Calculated properties

r2SCAN run on rhombohedral Bi6MoO12 [R-3, rhombohedral] finished: volumetric mass density = 8.75 g/cc, signed distance to the hull of all other phases (positive above) = 31 meV atom⁻¹, E_coh per atom = 4.29 eV per atom
r2SCAN run on hexagonal Hf2WC3 [P6_3/mmc, hexagonal] finished: volumetric mass density = 13.78 g/cc, signed distance to the hull of all other phases (positive above) = 13 meV atom⁻¹, E_coh per atom = 8.03 eV per atom, electronic DOS g(EF) = 0.02 per eV per atom
r2SCAN run on Ca7AgAl17Se32 [P1] finished: volumetric mass density = 3.82 g/cc, signed distance to the hull of all other phases (positive above) = 42 meV atom⁻¹, E_coh per atom = 4.08 eV per atom
r2SCAN run on TiMnFe4Si2 [P4/mmm] finished: volumetric mass density = 7.23 g/cc, signed distance to the hull of all other phases (positive above) = 65 meV atom⁻¹, E_coh per atom = 4.82 eV per atom, electronic DOS g(EF) = 0.55 per eV per atom
LDA run on La16Al7N12 [P-3m1] finished: volumetric mass density = 6.30 g/cc, signed distance to the hull of all other phases (positive above) = 77 meV atom⁻¹, electronic DOS g(EF) = 0.38 per eV per atom
r2SCAN run on cubic La3SnN [Pm-3m, cubic] finished: volumetric mass density = 6.84 g/cc, signed distance to the hull of all other phases (positive above) = -39 meV atom⁻¹, E_coh per atom = 5.11 eV per atom, electronic DOS g(EF) = 0.63 per eV per atom
r2SCAN run on monoclinic Sr5Si2N6 [C2/m, monoclinic] finished: volumetric mass density = 4.40 g/cc, signed distance to the hull of all other phases (positive above) = 49 meV atom⁻¹, E_coh per atom = 4.76 eV per atom
r2SCAN run on Zr8Ge8Sb3AsTe4 [Pm] finished: volumetric mass density = 7.37 g/cc, signed distance to the hull of all other phases (positive above) = 24 meV atom⁻¹, E_coh per atom = 4.78 eV per atom, electronic DOS g(EF) = 0.25 per eV per atom